First-principles data

PBE run on Ba2PCl [R-3m], (11-20) surface, 4.6 Å film finished: calculated minimum vertical band gap = 1.308 eV
HSE06 run on BiSb(11-20) surface [R3m], t_film = 11.1 Å (remark: doubtful: the step to a band edge, which was taken from another method's bands, may not hold here) finished: calculated minimum vertical band gap = 0.414 eV
HSE06 run on Al2SeS [P6_3mc], ultrathin sheet, thickness 1 layer finished: calculated minimum vertical band gap = 3.519 eV
PBEsol run on Al2CS [R3m], (11-20) surface, 6.8 Å film (remark: doubtful: the gap is so narrow that the bands may be crossed or inverted) finished: calculated minimum vertical band gap = 0.162 eV
PBEsol run on InAlN2(11-20) surface [R3m], t_film = 8.3 Å finished: calculated minimum vertical band gap = 0.868 eV; vs measured: Al0.5In0.5N (alloy, wurtzite, P63mc): optical gap 2.56 eV (film, sputtered on sapphire, degenerate n-type 10^20-10^21 cm-3, Burstein-Moss shifted)
HSEsol run on CdHgSSe [P3m1] finished: calculated minimum vertical band gap = 0.561 eV
HSE06@PBE run on Cd2SSe(10-10) surface [P6_3mc], t_film = 3.7 Å finished: calculated minimum vertical band gap = 2.501 eV
HSE06@PBE run on scheelite-type HfGeO4(0 0 1) surface, t_film = 8.0 Å finished: calculated minimum vertical band gap = 5.482 eV